First-principles data

Calculations on Pd(100)|NiO|MgO at +2% strain with PBE+U yield a surface work function of 3.34 eV, a ΔE_ordering of 75.6 meV and an interfacial work of separation of 0.813 J/m^2.